Simulation summary

Within LAK on r²SCAN geometries, a Zn atom (bonded to 4 O; 3.62 Å from the defect) at interstitial H (charge +1; as a hydroxyl; nearest metals Zn at 2.6 Å, Ga at 2.8 Å, In at 2.8 Å, In at 2.8 Å and Ga at 2.9 Å) in amorphous In-Ga-Zn oxide (In:Ga:Zn = 2:1:3) (remark: such values missed their lab check; a learned potential made the glass; includes a lasting rearrangement of the glass) is found to have an electric quadrupole interaction constant C_Q(⁶⁷Zn) of -28.7 MHz.
A Zn atom (bonded to 4 O; 3.10 Å from the defect) at interstitial H (charge -1; as H on metal; nearest metals Zn at 1.6 Å, In at 1.9 Å, Zn at 2.4 Å, Zn at 3.1 Å and Zn at 3.4 Å) in a-In-Zn-O (cation ratio In:Zn = 1:3) was studied in LAK on r²SCAN geometries (remark: such values missed their lab check; a learned potential made the glass; usually not the lowest form at this charge; the sign means little, as η is near 1), where its electric quadrupole interaction constant C_Q(⁶⁷Zn) equals -12.6 MHz.
A Zn atom (with a share of the trapped electrons; neighbours O at 1.93, 2.07 and 2.08 Å; nearest metal Zn at 2.59 Å; 1.62 Å from the defect) at an O vacancy (charge 0; the missing O was bonded to 4 Zn; nearest metals Zn at 1.6 Å, Zn at 1.7 Å, Zn at 1.8 Å, Zn at 1.8 Å and Ga at 3.5 Å) in In-Ga-Zn oxide (amorphous, 1:1:4 metal atomic ratio) was studied in r2SCAN (remark: such values missed their lab check; a learned potential made the glass), where its electric quadrupole interaction constant C_Q(⁶⁷Zn) equals -15.4 MHz and its asymmetry ηQ of the quadrupole coupling tensor equals 0.84.
A Zn atom (bonded to 4 O; 3.66 Å from the defect) at an O vacancy holding one H (charge +1; as H on metal; the missing O was bonded to 2 Ga and 1 Zn; nearest metals Ga at 1.6 Å, Zn at 1.9 Å, Ga at 2.1 Å, Zn at 3.4 Å and Zn at 3.7 Å) in a-Ga-Zn-O (cation ratio Ga:Zn = 2:1) was studied in LAK on r²SCAN geometries (remark: such values missed their lab check; a learned potential made the glass), where its electric quadrupole interaction constant C_Q(⁶⁷Zn) equals 30.5 MHz.
A Zn atom (bonded to 4 O; 3.50 Å from the defect) at interstitial H (charge -1; as H on metal; nearest metals Ga at 1.5 Å, Ga at 2.7 Å, Ga at 2.8 Å, Ga at 3.2 Å and Zn at 3.4 Å) in a-Ga-Zn-O (cation ratio Ga:Zn = 5:1) was studied in LAK on r²SCAN geometries (remark: such values missed their lab check; a learned potential made the glass; usually not the lowest form at this charge; the sign means little, as η is near 1), where its electric quadrupole interaction constant C_Q(⁶⁷Zn) equals -19.9 MHz.
Within LAK on r²SCAN geometries, a Zn atom (bonded to 4 O; 3.47 Å from the defect) at interstitial H (charge -1; as H on metal; nearest metals Zn at 1.6 Å, Zn at 1.6 Å, Zn at 2.6 Å, Zn at 2.7 Å and Zn at 2.9 Å) in a-In-Zn-O (cation ratio In:Zn = 1:5) (remark: such values missed their lab check; a learned potential made the glass; the structure isn't a minimum in HSE06; usually not the lowest form at this charge; includes a lasting rearrangement of the glass) is found to have an electric quadrupole interaction constant C_Q(⁶⁷Zn) of 23.3 MHz.
Within HSE06 on r²SCAN geometries, a Zn atom (bonded to 4 O; 2.43 Å from the defect) at interstitial H (charge +1; as a hydroxyl; nearest metals Zn at 2.4 Å, In at 2.6 Å, In at 2.7 Å, In at 2.7 Å and Zn at 3.0 Å) in a-In-Zn-O (cation ratio In:Zn = 2:1) (remark: such values missed their lab check; a learned potential made the glass; includes a lasting rearrangement of the glass) is found to have an electric quadrupole interaction constant C_Q(⁶⁷Zn) of -14.9 MHz.
A Zn atom (bonded to 4 O; 2.85 Å from the defect) at interstitial H (charge +1; as a hydroxyl; nearest metals In at 2.6 Å, In at 2.6 Å, In at 2.8 Å, Zn at 2.9 Å and Zn at 3.1 Å) in a-In-Zn-O (cation ratio In:Zn = 1:1) was studied in HSE06 on r²SCAN geometries (remark: such values missed their lab check; a learned potential made the glass), where its electric quadrupole interaction constant C_Q(⁶⁷Zn) equals -15.4 MHz.
A Zn atom (bonded to 4 O; 2.39 Å from the defect) at interstitial H (charge +1; as a hydroxyl; nearest metals Zn at 2.4 Å, Ga at 2.6 Å, In at 2.7 Å, Ga at 2.9 Å and Ga at 3.3 Å) in In-Ga-Zn oxide (amorphous, 1:4:1 metal atomic ratio) was studied in HSE06 on r²SCAN geometries (remark: such values missed their lab check; a learned potential made the glass), where its electric quadrupole interaction constant C_Q(⁶⁷Zn) equals 18.6 MHz.
Within r2SCAN, a Zn atom (bonded to 4 O; 2.46 Å from the defect) at interstitial H (charge -1; as a hydroxyl; nearest metals Zn at 2.5 Å, Ga at 2.5 Å, Zn at 2.6 Å, Ga at 2.7 Å and Zn at 2.8 Å) in a-Ga-Zn-O (cation ratio Ga:Zn = 1:2) (remark: such values missed their lab check; a learned potential made the glass; it may ionize in a larger cell; metals trap two of the electrons, and in HSE06 such forms are almost never as stable as charge +1) is found to have an electric quadrupole interaction constant C_Q(⁶⁷Zn) of -18.8 MHz and an asymmetry ηQ of the quadrupole coupling tensor of 0.56.
A Zn atom (bonded to 4 O at 1.92 to 1.96 Å) in In-Ga-Zn oxide (amorphous, 3:2:1 metal atomic ratio) (defect-free quenched configuration #7) was studied in HSE06 on r²SCAN geometries (remark: such values missed their lab check; a learned potential made the glass), where its electric quadrupole interaction constant C_Q(⁶⁷Zn) equals 7.9 MHz.
A Zn atom (bonded to 4 O; 3.76 Å from the defect) at interstitial H (charge -1; as H on metal; nearest metals Zn at 1.6 Å, Ga at 1.8 Å, In at 2.8 Å, In at 3.1 Å and In at 3.3 Å) in amorphous In-Ga-Zn oxide (In:Ga:Zn = 2:1:2) was studied in HSE06 on r²SCAN geometries (remark: such values missed their lab check; a learned potential made the glass; usually not the lowest form at this charge), where its electric quadrupole interaction constant C_Q(⁶⁷Zn) equals 23.0 MHz.
Within r2SCAN, a Zn atom (bonded to 4 O; 2.40 Å from the defect) at interstitial H (charge +1; as a hydroxyl; nearest metals Zn at 2.3 Å, Zn at 2.4 Å, Zn at 2.6 Å, In at 2.8 Å and Zn at 3.0 Å) in In-Ga-Zn oxide (amorphous, 5:1:3 metal atomic ratio) (remark: such values missed their lab check; a learned potential made the glass) is found to have an electric quadrupole interaction constant C_Q(⁶⁷Zn) of 19.7 MHz and an asymmetry ηQ of the quadrupole coupling tensor of 0.77.
Within r2SCAN, a Zn atom (bonded to 4 O; 3.43 Å from the defect) at interstitial H (charge -1; as a hydroxyl; nearest metals Zn at 2.5 Å, Zn at 2.7 Å, In at 2.8 Å, Zn at 2.8 Å and In at 3.1 Å) in a-In-Zn-O (cation ratio In:Zn = 1:2) (remark: such values missed their lab check; a learned potential made the glass; it may ionize in a larger cell; metals trap two of the electrons, and in HSE06 such forms are almost never as stable as charge +1; includes a lasting rearrangement of the glass) is found to have an electric quadrupole interaction constant C_Q(⁶⁷Zn) of 21.4 MHz and an asymmetry ηQ of the quadrupole coupling tensor of 0.46.
Within HSE06 on r²SCAN geometries, a Zn atom (bonded to 4 O and 1 H; to 4 O without the defect; 1.86 Å from the defect) at an O vacancy with one H 3.6 Å away (charge -1; as H on metal; the missing O was bonded to 4 Zn; the metals nearest to the vacant site are Zn at 1.6 Å, In at 1.6 Å, Zn at 1.9 Å, Zn at 3.3 Å and Zn at 3.5 Å) in In-Ga-Zn oxide (amorphous, 1:3:6 metal atomic ratio) (remark: such values missed their lab check; a learned potential made the glass; metals trap two of the electrons, and in HSE06 such forms are almost never as stable as charge +1) is found to have an electric quadrupole interaction constant C_Q(⁶⁷Zn) of -17.8 MHz.
Within HSE06 on r²SCAN geometries, a Zn atom (bonded to 5 O at 1.98 to 2.29 Å) in a-Ga-Zn-O (cation ratio Ga:Zn = 1:5) (defect-free quenched configuration #6) (remark: such values missed their lab check; a learned potential made the glass) is found to have an electric quadrupole interaction constant C_Q(⁶⁷Zn) of 16.0 MHz.